Relaxed structures from a DFT study of N on Si's site near the interface of SiO2 on Si(001)

They can include metastable forms and reference structures, such as a clean host or a free molecule. Learned potentials proposed many of the starting structures, and made any amorphous part.

A periodic cell (H6NO86Si165, charge -1), relaxed in r2SCAN:
258
Lattice="12.1738 0 0 0 12.1738 0 -0.3008 0.1299 29.8115" pbc="T T T"
O 0.949 8.204 0.037
Si 9.362 11.281 0.148
O 3.812 1.513 0.272
O 5.896 5.726 0.332
Si 2.503 8.658 0.464
O 10.375 10.072 0.489
Si 2.296 0.933 0.58
Si 5.251 2.282 0.562
Si 4.671 4.622 0.624
Si 11.862 3.947 0.705
Si 11.677 7.635 0.689
Si 7.073 10.714 0.661
Si 7.357 6.483 0.755
Si 9.517 3.315 0.891
O 9.954 0.311 1.047
Si 2.401 10.911 1.685
Si 6.108 0.364 1.899
Si 1.183 2.579 1.915
Si 7.104 8.602 1.881
Si 10.887 9.442 1.936
N 3.701 5.12 1.975
Si 12.028 5.859 2.072
Si 3.417 6.912 2.103
Si 9.713 1.442 2.218
Si 8.327 4.897 2.159
Si 2.965 3.78 3.006
Si 0.507 10.497 3.136
Si 4.203 11.715 3.12
Si 5.275 7.958 3.249
Si 6.419 4.143 3.308
Si 8.975 9.101 3.298
Si 7.834 0.775 3.445
Si 11.636 1.917 3.44
Si 10.171 5.564 3.434
Si 1.554 6.764 3.461
Si 3.599 1.55 4.36
Si 6.007 6.107 4.595
Si 1.043 8.716 4.62
Si 4.742 9.867 4.566
Si 8.43 11.002 4.629
Si -0.021 0.043 4.683
Si 10.864 3.733 4.74
Si 7.245 2.575 4.797
Si 2.284 5.042 4.826
Si 9.603 7.388 4.766
Si 1.849 0.776 5.899
Si 5.343 1.913 5.967
Si 4.204 5.603 6.039
Si 11.458 8.047 6.05
Si 2.933 9.258 5.962
Si 6.581 10.407 5.979
Si 10.269 11.618 6.002
Si 9.07 3.111 6.119
Si 0.484 4.337 6.11
Si 7.758 6.749 6.051
Si 5.963 0.078 7.332
Si 2.374 11.104 7.317
Si 9.675 1.259 7.4
Si 1.142 2.488 7.382
Si 4.774 3.73 7.364
Si 8.43 4.952 7.427
Si 12.083 6.206 7.405
Si 3.568 7.435 7.365
Si 7.19 8.6 7.387
Si 10.851 9.84 7.425
Si 7.805 0.678 8.707
Si 2.963 3.127 8.735
Si 1.755 6.792 8.736
Si 0.545 10.48 8.712
Si 4.173 11.636 8.73
Si 11.495 1.881 8.751
Si 6.59 4.319 8.755
Si 10.262 5.575 8.763
Si 5.384 7.999 8.765
Si 9.017 9.203 8.766
Si -0.071 0.091 10.126
Si 3.566 1.295 10.09
Si 7.227 2.498 10.1
Si 10.898 3.732 10.1
Si 2.372 4.952 10.098
Si 5.981 6.143 10.126
Si 9.629 7.364 10.133
Si 1.127 8.625 10.065
Si 4.776 9.824 10.108
Si 8.411 11.048 10.096
Si 5.395 1.882 11.447
Si 11.483 7.984 11.437
Si 2.946 9.185 11.438
Si 10.25 11.66 11.448
Si 1.754 0.697 11.483
Si 9.06 3.136 11.456
Si 0.571 4.317 11.463
Si 4.167 5.537 11.515
Si 7.81 6.722 11.505
Si 6.598 10.44 11.465
Si 5.992 0.087 12.837
Si 9.677 1.331 12.817
Si 4.808 3.675 12.845
Si -0.031 6.149 12.79
Si 3.529 7.388 12.849
Si 7.182 8.588 12.788
Si 10.828 9.805 12.766
Si 2.335 10.999 12.777
Si 1.192 2.52 12.887
Si 8.446 4.899 12.91
Si 8.99 9.225 14.12
Si 0.499 10.353 14.091
Si 4.144 11.58 14.145
Si 7.832 0.772 14.167
Si 11.501 1.928 14.202
Si 10.364 5.545 14.173
Si 1.734 6.728 14.245
Si 5.373 8.007 14.167
Si 3.056 3.039 14.288
Si 6.583 4.25 14.277
Si 9.724 7.427 15.434
Si 8.374 11.089 15.445
Si -0.099 12.18 15.419
Si 5.982 6.187 15.488
Si 3.596 1.128 15.642
Si 10.936 3.74 15.623
Si 2.504 4.919 15.598
Si 1.052 8.57 15.564
Si 4.779 9.804 15.562
Si 7.155 2.416 15.756
Si 7.951 6.606 16.649
Si 10.287 11.458 16.73
Si 1.777 0.12 16.807
Si 2.836 9.37 16.83
Si 6.451 10.939 16.794
Si 8.908 3.575 16.876
Si 0.694 4.333 16.931
Si 11.254 8.48 16.896
Si 5.546 1.058 17.016
Si 4.309 5.593 17.011
O 8.312 5.085 17.144
O 10.741 9.978 17.271
O 2.326 10.84 17.332
O 0.395 5.785 17.609
H 4.792 4.367 17.718
H 10.044 0.168 17.902
O 7.851 7.636 17.912
O 1.255 0.774 18.206
O 1.071 3.364 18.199
O 3.075 8.44 18.178
O 6.897 10.168 18.194
O 9.279 3.109 18.406
O 11.348 7.855 18.406
Si 4.149 7.308 18.657
Si 7.036 8.68 18.824
Si 11.721 6.358 18.856
O 10.382 5.485 19.036
O 5.542 8.082 18.979
Si 1.597 2.096 19.051
Si 4.614 1.314 19.225
O 3.207 2.167 19.258
Si 9.69 4.139 19.596
O 4.33 11.983 19.817
O 3.725 6.701 20.129
O 5.621 2.087 20.235
O 0.458 6.345 20.173
O 7.845 8.791 20.216
O 8.395 4.581 20.425
O 0.802 1.976 20.457
O 10.778 3.403 20.5
H 2.159 10.932 20.605
O 6.069 5.669 20.775
O 10.599 0.846 21.099
O 8.012 1.444 21.103
H 2.465 7.924 21.111
O 8.716 11.117 21.114
Si 3.489 11.324 21.065
Si 11.543 2.172 21.178
Si 4.708 6.303 21.38
Si 6.559 1.986 21.549
Si 7.269 4.881 21.516
Si 8.139 9.668 21.544
Si 9.13 0.406 21.64
Si 0.576 6.935 21.67
O 4.246 10.03 21.677
O 1.798 7.98 21.803
O 11.378 7.7 22.028
O 6.73 3.483 22.141
O 3.376 0.262 22.238
O 5.083 7.632 22.212
O 4 5.165 22.282
O 6.746 9.764 22.346
O 9.229 9.022 22.525
Si 5.259 9.191 22.607
O 5.888 1.017 22.675
O 11.773 2.594 22.721
O 0.744 5.66 22.651
O 7.792 5.818 22.73
Si 4.357 1.051 23.247
O 3.908 2.596 23.17
O 9.933 4.473 23.208
Si 10.43 8.215 23.215
O 9.087 0.468 23.256
Si 3.876 4.154 23.546
Si 8.963 5.613 23.83
Si 10.993 3.441 23.862
O 9.799 6.971 24.038
O 2.439 4.409 24.221
Si 1.074 5.245 24.171
O 5.005 9.354 24.208
O 11.298 9.088 24.268
O 11.366 0.14 24.446
Si 9.914 0.834 24.587
O 5.053 4.442 24.625
O 4.263 0.356 24.716
O -0.105 4.277 24.729
O 10.135 2.425 24.773
O 1.737 11.834 25.017
O 1.185 6.573 25.062
O 4.849 6.967 25.114
O 8.377 5.152 25.245
Si 5.46 8.42 25.464
O 7.086 8.411 25.622
Si 0.25 12.032 25.627
Si 4.948 5.524 25.829
Si 3.122 12.15 25.816
O 9.144 0.293 25.872
Si 11.192 9.263 25.888
O 9.606 9.265 26.177
O -0.255 10.651 26.339
Si 1.163 7.272 26.518
O 2.289 8.435 26.516
O 0.331 1.192 26.578
Si 7.765 5.03 26.727
O 3.638 5.154 26.666
O 11.901 8.022 26.667
Si 8.076 9.167 26.674
O 2.927 1.28 26.762
O 6.252 5.605 26.769
O 7.5 10.673 26.829
O 3.355 10.894 26.811
O 4.848 8.859 26.9
O 7.598 3.472 27.076
Si 8.33 12.018 27.175
Si 3.357 9.351 27.314
Si 1.564 1.827 27.464
O 1.715 3.451 27.529
O 1.444 6.114 27.635
O 7.324 0.989 27.668
Si 2.508 4.865 27.78
O 8.703 5.837 27.771
O 8.09 8.399 28.09
Si 7.32 2.471 28.309
O 9.35 11.719 28.386
O 1.294 1.161 28.913
Si 8.648 7.07 28.863
O 3.049 9.16 28.896
O 5.865 2.588 29
H -0.221 4.443 29.129
O 3.277 4.87 29.186
H 6.034 10.653 29.192
O 8.5 2.776 29.362
O 10.175 7.372 29.407

A periodic cell (H6NO86Si165, net moment 1 μB), relaxed in r2SCAN:
258
Lattice="12.1738 0 0 0 12.1738 0 -0.3008 0.1299 29.8115" pbc="T T T"
O 0.971 8.327 0.003
Si 9.288 11.312 0.097
O 5.971 5.807 0.276
O 3.751 1.709 0.419
Si 2.497 8.883 0.392
O 10.313 10.128 0.488
Si 11.7 7.72 0.63
Si 7.005 10.773 0.636
Si 2.265 1.04 0.671
Si 5.224 2.409 0.675
Si 4.693 4.832 0.738
Si 7.397 6.598 0.711
Si 11.882 3.933 0.787
Si 9.528 3.33 0.9
O 9.832 0.373 0.972
Si 2.345 11 1.707
Si 6.014 0.389 1.93
Si 7.139 8.694 1.87
Si 10.872 9.485 1.91
Si 12.089 5.926 1.986
Si 3.503 7.369 2.005
Si 0.981 2.454 2.096
Si 8.443 5.02 2.07
N 3.933 5.609 2.081
Si 9.567 1.419 2.203
Si 0.483 10.484 3.152
Si 4.127 11.735 3.166
Si 1.63 6.864 3.318
Si 5.343 8.172 3.28
Si 9 9.124 3.3
Si 7.743 0.737 3.446
Si 10.273 5.572 3.421
Si 11.425 1.736 3.48
Si 6.718 4.378 3.467
Si 3.22 5.235 3.676
Si 2.188 3.242 3.972
Si 6.118 6.32 4.635
Si 1.075 8.696 4.623
Si 4.752 9.965 4.647
Si 3.427 1.316 4.67
Si 10.805 3.649 4.702
Si 9.682 7.398 4.742
Si 8.409 10.99 4.655
Si 7.16 2.524 4.802
Si 12.083 12.116 4.759
Si 0.639 4.07 5.826
Si 4.264 5.59 5.83
Si 5.292 1.87 6.036
Si 11.525 7.99 6.044
Si 2.947 9.218 5.971
Si 6.595 10.423 6.039
Si 1.731 0.55 6.104
Si 9.018 3.083 6.109
Si 7.886 6.791 6.08
Si 10.226 11.54 6.059
Si 0.054 6.033 7.203
Si 4.744 3.756 7.297
Si 3.581 7.344 7.266
Si 5.972 0.063 7.397
Si 9.648 1.226 7.408
Si 1.109 2.406 7.404
Si 8.436 4.928 7.42
Si 7.211 8.594 7.415
Si 2.344 10.937 7.441
Si 10.851 9.749 7.451
Si 2.955 3.101 8.7
Si 6.569 4.308 8.724
Si 10.362 5.491 8.655
Si 1.778 6.706 8.661
Si 5.375 7.929 8.718
Si 7.809 0.654 8.752
Si 11.465 1.842 8.771
Si 9.031 9.152 8.801
Si 0.507 10.377 8.787
Si 4.168 11.587 8.764
Si -0.083 0.044 10.136
Si 3.563 1.276 10.079
Si 7.215 2.492 10.097
Si 10.899 3.699 10.1
Si 2.377 4.909 10.082
Si 5.981 6.109 10.116
Si 9.683 7.273 10.081
Si 1.124 8.507 10.059
Si 4.782 9.753 10.094
Si 8.426 11.009 10.118
Si 5.39 1.856 11.442
Si 11.489 7.907 11.444
Si 2.945 9.122 11.418
Si 1.751 0.671 11.475
Si 9.053 3.121 11.453
Si 0.577 4.281 11.457
Si 4.169 5.499 11.505
Si 7.841 6.665 11.467
Si 6.601 10.384 11.458
Si 10.252 11.626 11.472
Si 2.338 10.955 12.748
Si 9.676 1.311 12.816
Si 4.806 3.646 12.847
Si -0.029 6.094 12.809
Si 3.535 7.345 12.846
Si 7.21 8.533 12.766
Si 10.839 9.753 12.759
Si 5.992 12.222 12.817
Si 1.191 2.49 12.887
Si 8.445 4.869 12.915
Si 5.389 7.968 14.149
Si 9 9.185 14.115
Si 0.508 10.32 14.079
Si 4.143 11.546 14.124
Si 7.827 0.745 14.153
Si 11.498 1.908 14.208
Si 10.359 5.508 14.186
Si 1.742 6.694 14.248
Si 3.054 3.013 14.288
Si 6.579 4.226 14.28
Si 9.73 7.396 15.443
Si 8.378 11.061 15.426
Si -0.092 12.151 15.409
Si 5.984 6.165 15.494
Si 4.791 9.774 15.54
Si 3.598 1.097 15.626
Si 10.931 3.714 15.641
Si 2.51 4.892 15.607
Si 1.06 8.544 15.557
Si 7.153 2.387 15.747
Si 7.952 6.586 16.659
Si 10.289 11.434 16.713
Si 1.784 0.098 16.803
Si 2.846 9.346 16.814
Si 6.456 10.917 16.779
Si 8.896 3.547 16.888
Si 0.692 4.323 16.938
Si 11.263 8.458 16.895
Si 5.546 1.038 17.005
Si 4.314 5.572 17.022
O 8.294 5.056 17.137
O 10.742 9.955 17.257
O 2.34 10.817 17.315
O 0.424 5.774 17.629
H 4.807 4.345 17.719
H 10.041 0.152 17.878
O 7.861 7.612 17.926
O 1.275 0.753 18.205
O 1.054 3.338 18.192
O 3.084 8.422 18.164
O 6.908 10.149 18.175
O 9.245 3.097 18.426
O 11.366 7.844 18.407
Si 4.157 7.299 18.661
Si 7.045 8.669 18.827
Si 11.722 6.343 18.862
Si 1.597 2.083 19.049
O 10.376 5.471 18.989
O 5.55 8.074 18.974
Si 4.621 1.339 19.216
O 3.209 2.182 19.243
Si 9.681 4.146 19.594
O 4.341 12.016 19.821
O 3.725 6.718 20.141
O 5.632 2.128 20.211
O 0.411 6.321 20.209
O 7.848 8.805 20.221
O 8.406 4.623 20.436
O 0.802 1.972 20.455
O 10.782 3.419 20.49
H 2.149 11.001 20.605
O 6.072 5.709 20.791
O 10.599 0.869 21.115
O 8.013 1.482 21.101
H 2.443 7.919 21.086
O 8.712 11.152 21.095
Si 3.479 11.383 21.069
Si 11.546 2.192 21.178
Si 4.716 6.353 21.397
Si 6.559 2.03 21.534
Si 7.276 4.922 21.525
Si 8.141 9.705 21.537
Si 9.123 0.435 21.639
Si 0.558 6.947 21.69
O 4.232 10.092 21.688
O 1.772 8.008 21.771
O 6.732 3.523 22.138
O 11.364 7.707 22.072
O 3.362 0.337 22.229
O 5.092 7.695 22.201
O 4.011 5.249 22.339
O 6.746 9.819 22.335
O 9.235 9.078 22.529
Si 5.258 9.253 22.598
O 5.873 1.075 22.661
O 11.773 2.635 22.718
O 0.766 5.695 22.694
O 7.792 5.853 22.749
Si 4.343 1.139 23.227
O 3.907 2.688 23.155
O 9.985 4.583 23.19
Si 10.421 8.267 23.241
O 9.065 0.488 23.256
Si 3.882 4.229 23.59
Si 10.994 3.501 23.843
Si 8.973 5.668 23.841
O 9.758 7.052 24.087
Si 1.074 5.281 24.217
O 4.997 9.412 24.198
O 2.459 4.481 24.298
O 11.302 9.147 24.285
O 11.299 0.24 24.536
Si 9.841 0.926 24.595
O 4.234 0.488 24.714
O 10.068 2.519 24.725
O -0.094 4.284 24.748
O 5.043 4.493 24.696
O 1.69 12.009 25.02
O 1.143 6.603 25.124
O 4.818 7.03 25.142
O 8.404 5.151 25.251
Si 5.452 8.484 25.453
O 7.08 8.475 25.601
Si 0.218 12.149 25.682
Si 3.09 12.283 25.8
O 9.012 0.459 25.876
Si 4.953 5.6 25.878
Si 11.195 9.352 25.899
O 9.6 9.391 26.168
O -0.237 10.732 26.363
O 2.282 8.504 26.506
Si 1.151 7.346 26.554
Si 8.064 9.257 26.639
O 0.316 1.287 26.67
Si 7.774 5.082 26.727
O 11.893 8.112 26.7
O 3.344 10.987 26.725
O 2.914 1.366 26.818
O 3.699 5.235 26.808
O 6.291 5.722 26.765
O 7.439 10.747 26.799
O 4.842 8.952 26.884
O 7.53 3.539 27.118
Si 8.239 12.104 27.168
Si 3.348 9.462 27.251
Si 1.564 1.928 27.532
O 1.752 3.551 27.626
O 1.468 6.218 27.704
O 7.239 1.048 27.757
O 8.728 5.889 27.766
Si 2.531 4.973 27.887
O 8.098 8.475 28.052
O 9.29 11.745 28.342
Si 7.268 2.548 28.359
Si 8.682 7.156 28.812
O 3.031 9.376 28.839
O 1.293 1.286 29
O 5.837 2.71 29.114
H -0.113 4.219 29.203
H 5.933 10.66 29.198
O 3.242 4.999 29.347
O 10.211 7.461 29.341
O 8.496 2.846 29.363

A periodic cell (H6NO86Si165, net moment 1 μB), relaxed in r2SCAN:
258
Lattice="12.1738 0 0 0 12.1738 0 -0.3008 0.1299 29.8115" pbc="T T T"
O 0.961 8.196 0.036
Si 9.361 11.276 0.128
O 3.809 1.503 0.257
O 5.898 5.712 0.344
Si 5.258 2.239 0.541
Si 2.515 8.648 0.454
O 10.369 10.064 0.473
Si 2.294 0.917 0.56
Si 4.678 4.609 0.636
Si 7.07 10.703 0.631
Si 11.868 3.945 0.678
Si 7.351 6.508 0.718
Si 11.681 7.635 0.674
Si 9.533 3.291 0.855
O 9.944 0.297 1.045
Si 2.399 10.902 1.679
Si 6.103 0.334 1.887
Si 1.165 2.56 1.89
Si 7.101 8.608 1.869
Si 10.886 9.441 1.92
N 3.765 5.078 2.033
Si 8.409 4.948 2.076
Si 12.042 5.855 2.052
Si 3.433 6.894 2.116
Si 9.71 1.436 2.206
Si 2.912 3.767 3.011
Si 0.502 10.496 3.125
Si 4.192 11.714 3.114
Si 5.266 7.993 3.239
Si 8.974 9.106 3.285
Si 7.829 0.758 3.42
Si 11.628 1.912 3.431
Si 10.202 5.576 3.439
Si 6.674 4.305 3.47
Si 1.557 6.761 3.456
Si 3.592 1.546 4.357
Si 1.038 8.717 4.61
Si 4.73 9.884 4.573
Si 8.426 10.999 4.628
Si -0.029 0.039 4.674
Si 10.856 3.727 4.733
Si 5.972 6.206 4.654
Si 7.225 2.512 4.817
Si 2.257 5.04 4.83
Si 9.601 7.399 4.76
Si 1.833 0.783 5.894
Si 5.309 1.912 5.983
Si 11.456 8.053 6.047
Si 2.921 9.261 5.96
Si 6.575 10.414 5.98
Si 10.263 11.621 5.999
Si 9.062 3.118 6.117
Si 0.463 4.341 6.12
Si 4.172 5.6 6.056
Si 7.776 6.771 6.077
Si 5.956 0.078 7.34
Si 2.368 11.111 7.313
Si 9.664 1.259 7.399
Si 1.132 2.492 7.384
Si 4.765 3.737 7.378
Si 8.419 4.953 7.434
Si 12.07 6.213 7.409
Si 3.552 7.444 7.373
Si 7.184 8.619 7.402
Si 10.846 9.844 7.423
Si 7.797 0.683 8.712
Si 2.951 3.13 8.741
Si 1.742 6.797 8.742
Si 0.537 10.487 8.71
Si 4.162 11.639 8.733
Si 11.485 1.887 8.752
Si 6.583 4.324 8.765
Si 10.255 5.579 8.769
Si 5.374 8.003 8.769
Si 9.017 9.212 8.773
Si -0.082 0.095 10.126
Si 3.558 1.299 10.094
Si 7.221 2.501 10.107
Si 10.892 3.735 10.105
Si 2.364 4.957 10.103
Si 5.974 6.15 10.132
Si 9.62 7.369 10.137
Si 1.119 8.632 10.067
Si 4.768 9.828 10.112
Si 8.406 11.054 10.103
Si 11.477 7.988 11.439
Si 2.938 9.189 11.441
Si 1.745 0.701 11.485
Si 5.388 1.885 11.451
Si 9.054 3.139 11.462
Si 0.565 4.32 11.467
Si 4.16 5.541 11.519
Si 7.804 6.727 11.511
Si 6.591 10.444 11.468
Si 10.244 11.665 11.454
Si 5.987 0.09 12.841
Si 9.672 1.334 12.823
Si 4.802 3.679 12.849
Si -0.036 6.153 12.793
Si 7.176 8.592 12.793
Si 10.822 9.807 12.77
Si 2.328 11.003 12.779
Si 1.187 2.523 12.891
Si 8.441 4.903 12.914
Si 3.523 7.392 12.853
Si 8.985 9.228 14.125
Si 0.493 10.354 14.095
Si 4.138 11.582 14.147
Si 7.826 0.775 14.171
Si 11.496 1.931 14.206
Si 10.36 5.549 14.175
Si 1.73 6.731 14.248
Si 5.368 8.009 14.171
Si 3.052 3.041 14.291
Si 6.578 4.253 14.281
Si 9.721 7.43 15.438
Si 8.371 11.092 15.449
Si -0.103 12.182 15.422
Si 5.978 6.189 15.491
Si 3.594 1.131 15.644
Si 10.934 3.744 15.624
Si 2.502 4.922 15.599
Si 1.049 8.572 15.568
Si 4.775 9.807 15.565
Si 7.152 2.418 15.759
Si 7.948 6.608 16.652
Si 10.284 11.461 16.735
Si 1.775 0.122 16.808
Si 2.833 9.37 16.834
Si 6.448 10.94 16.798
Si 8.907 3.578 16.878
Si 0.692 4.337 16.934
Si 11.251 8.481 16.902
Si 5.545 1.06 17.019
Si 4.306 5.593 17.014
O 8.309 5.086 17.142
O 10.738 9.979 17.271
O 2.324 10.841 17.331
O 0.396 5.79 17.607
H 4.79 4.362 17.71
H 10.04 0.172 17.905
O 7.849 7.64 17.91
O 1.252 0.778 18.203
O 1.07 3.366 18.197
O 3.073 8.44 18.18
O 6.892 10.169 18.195
O 9.284 3.111 18.404
O 11.35 7.856 18.41
Si 4.146 7.308 18.662
Si 7.033 8.68 18.828
Si 11.726 6.359 18.86
Si 1.597 2.098 19.05
O 10.387 5.486 19.038
O 5.54 8.08 18.979
Si 4.613 1.316 19.229
O 3.207 2.169 19.252
Si 9.694 4.14 19.597
O 4.33 11.984 19.815
O 3.725 6.698 20.134
O 5.619 2.089 20.237
O 0.469 6.344 20.174
O 7.844 8.788 20.218
O 8.396 4.58 20.42
O 0.805 1.977 20.456
O 10.781 3.403 20.502
H 2.16 10.934 20.605
O 6.069 5.664 20.774
O 10.601 0.844 21.092
O 8.013 1.444 21.094
H 2.47 7.936 21.125
O 8.716 11.116 21.108
Si 3.491 11.322 21.064
Si 11.546 2.17 21.176
Si 4.709 6.299 21.383
Si 6.562 1.986 21.547
Si 7.271 4.879 21.513
Si 8.142 9.668 21.544
Si 9.131 0.405 21.63
Si 0.583 6.932 21.672
O 4.25 10.026 21.671
O 1.802 7.979 21.817
O 11.38 7.692 22.022
O 6.735 3.482 22.142
O 3.382 0.258 22.24
O 5.088 7.627 22.215
O 4.006 5.162 22.29
O 6.75 9.761 22.351
O 9.237 9.028 22.526
Si 5.262 9.188 22.603
O 5.894 1.016 22.675
O 11.777 2.587 22.72
O 0.752 5.66 22.658
O 7.797 5.817 22.726
O 9.088 0.47 23.246
Si 4.364 1.047 23.247
O 3.912 2.592 23.18
O 9.944 4.474 23.202
Si 10.436 8.213 23.209
Si 3.882 4.15 23.552
Si 8.972 5.613 23.819
Si 11 3.438 23.857
O 9.802 6.972 24.037
O 2.45 4.409 24.237
Si 1.081 5.239 24.176
O 5.002 9.35 24.205
O 11.314 9.076 24.266
O 11.365 0.132 24.441
Si 9.916 0.835 24.574
O 5.057 4.438 24.638
O 4.27 0.349 24.718
O -0.098 4.268 24.73
O 10.139 2.424 24.77
O 1.741 11.83 25.014
O 1.192 6.559 25.081
O 4.837 6.964 25.129
O 8.388 5.149 25.238
Si 5.46 8.418 25.457
O 7.087 8.403 25.609
Si 0.251 12.026 25.618
Si 4.954 5.521 25.837
Si 3.125 12.145 25.81
O 9.14 0.299 25.861
Si 11.204 9.255 25.881
O 9.615 9.261 26.165
O -0.249 10.646 26.337
Si 1.17 7.265 26.53
O 2.296 8.428 26.528
O 0.331 1.189 26.569
Si 8.083 9.163 26.649
Si 7.772 5.024 26.712
O 3.665 5.14 26.707
O -0.266 8.018 26.677
O 2.929 1.277 26.759
O 6.266 5.61 26.771
O 7.503 10.666 26.819
O 3.353 10.895 26.817
O 4.859 8.865 26.898
O 7.594 3.465 27.06
Si 8.327 12.015 27.155
Si 3.366 9.35 27.311
Si 1.563 1.82 27.45
O 1.717 3.444 27.541
O 7.311 0.976 27.661
O 1.464 6.112 27.658
Si 2.515 4.853 27.794
O 8.713 5.817 27.771
O 8.099 8.395 28.069
Si 7.309 2.461 28.283
O 9.348 11.727 28.373
Si 8.656 7.069 28.834
O 1.29 1.149 28.902
O 3.069 9.155 28.9
O 5.852 2.584 28.98
H -0.212 4.442 29.106
O 3.268 4.83 29.224
H 6.02 10.643 29.171
O 8.483 2.765 29.348
O 10.176 7.363 29.402
